{"compound": "anatase-phase TiO2 with 1 Al substituted for Ti and 1 H inserted interstitially in a cell of 16 formula units", "system": "lowest-energy configuration found, zero stress, space group P1, axes of the ideal anatase cell with a ≤ b", "method": "r²SCAN+rVV10", "remark": "not checked against measurements; includes local shifts around the defects", "mean polar displacement of Ti along a [Å]": 0.009, "mean polar displacement of Ti along b [Å]": 0.009, "mean polar displacement of Ti along c [Å]": 0.018, "ionic polarization from formal charges [μC/cm²]": 2.7}
{"compound": "β-Si3N4(0001) with 6.0 NH2 and 6.0 NH per nm²", "system": "etch step (*N)2(*NH)Si(NH2) + HF(g) + NH3(g) → (*N)(*NH)SiF(NH2) + *NH + NH3(g) (HF breaking the Si-N back bond (to *N), with NH3 as the proton's relay), 1.50 nm² cell", "method": "r²SCAN+rVV10", "remark": "this method missed its lab check on barriers; a better way to the gas may need less", "overall barrier (largest rise from any state to a later one, desorption included) [eV]": 1.78}
{"compound": "bare TiN(100)", "system": "reaction MoCp2H2 → MoH2(C5H5)* + C5H5* (MoCp2H2 = bis(cyclopentadienyl)dihydridomolybdenum) at a full inhibitor layer of aniline (bound by aniline → C6H6N* + ½ H2; 4.5 per nm²), 1.78 nm² cell", "method": "rev-vdW-DF2//r²SCAN+rVV10", "remark": "not checked against measurements; from a constrained structure, not a true saddle; its electronic state is in doubt; the inhibitors move aside, over an unknown barrier", "activation barrier (from the adsorbed state) [eV]": 4.68}
{"compound": "gaseous WPhF5", "system": "name: pentafluoro(phenyl)tungsten", "method": "binary-encounter-Bethe (BEB) theory on Hartree-Fock orbitals with an ωB97M-V threshold", "remark": "not checked against measurements; Hartree-Fock's electronic state may differ from DFT's", "total electron-impact ionization cross section at 70 eV [Å²]": 18.2, "total electron-impact ionization cross section at 100 eV [Å²]": 18.8, "total electron-impact ionization cross section at 200 eV [Å²]": 16.3, "total electron-impact ionization cross section at 500 eV [Å²]": 10.3, "total electron-impact ionization cross section at 1000 eV [Å²]": 6.47}
{"compound": "the reaction (CH3)3CN* → CH3C(CH2)(CH3)N* + H* on Si-terminated Mo5Si3(110)", "method": "rev-vdW-DF2", "remark": "this method missed its lab check; the barrier may be too low, as DFT didn't follow the whole path", "activation barrier from the adsorbed reactant [eV]": 1.62}
{"compound": "the gas-phase reaction SiH3(CF3) → SiH2(CF3) + H", "method": "PBE0-D3(BJ)", "Si-H distance to the leaving ligand in the reactant [Å]": 1.479, "total Wiberg-Mayer bond order to the leaving ligand": 0.97, "relaxed force constant of the bond that breaks [N/m]": 293, "Bader charge on the leaving ligand in the reactant [e]": -0.65, "electronic dissociation energy to unrelaxed fragments [kJ/mol]": 388}
{"compound": "the aqueous equilibrium [AsO(OH)2]⁻ ⇌ [AsO2(OH)]²⁻ + H⁺", "method": "r²SCAN-D4/SMD//B3LYP-D4 with no outer waters and a literature proton hydration energy", "remark": "the same calculation in ωB97M-V/SMD missed its lab check; the method's mean absolute error on like measurements is 4.0 log units", "pKa at 25 °C": 22.9}
{"compound": "two-atom system of uncharged N and Al in free space", "system": "lowest electronic state found, relative to the separated-atom limit", "method": "scalar-relativistic CCSD(T)", "remark": "not checked against measurements", "interaction energy (0.07 Å apart) [eV]": 11772.5, "interaction energy (0.1 Å apart) [eV]": 6984.2, "interaction energy (0.125 Å apart) [eV]": 4904.3, "interaction energy (0.15 Å apart) [eV]": 3622.5, "interaction energy (0.2 Å apart) [eV]": 2196.3, "interaction energy (0.25 Å apart) [eV]": 1443.2}
{"compound": "barium-doped Hf0.5Zr0.5O2, monoclinic P21/c polymorph, 3.12% cation-site substitution, 1.56% of O sites vacant as compensation", "system": "epitaxial constraint: polar phase (001), biaxial strain -2%, orientation of lowest energy for this phase, 1 SQS, Zr16Hf15BaO63", "method": "DFT-PBEsol", "remark": "not checked against measurements", "shortest edge of the pseudocubic cell [Å]": 4.936, "middle edge of the pseudocubic cell [Å]": 5.157, "longest edge of the pseudocubic cell [Å]": 5.364}
{"compound": "reaction PF2Cl⁺(g) → PFCl(g) + F⁺(g)", "method": "ωB97M-V//ωB97X-D3(BJ)", "remark": "not checked against measurements", "dissociation energy at 0 K [eV]": 12.09}
{"compound": "O in place of one Co atom 4.0 Å below the ferromagnetic Co(0001) surface", "system": "O relaxes off the site", "method": "r²SCAN+rVV10 on rescaled rev-vdW-DF2 geometries", "remark": "the same calculation in rev-vdW-DF2 missed its lab check on pure metals", "substitution energy (O taken from gaseous H2O minus H2, Co returned to ferromagnetic solid Co) [eV]": 2.95}
{"compound": "the gas-phase reaction Ta(NMe2)5 → Ta(NMe2)4 + NMe2", "method": "PBE0-D3(BJ)", "remark": "not checked against measurements", "bond dissociation enthalpy at 298 K [kJ/mol]": 266.2, "reaction entropy at 298 K and 1 bar [J/(mol K)]": 228}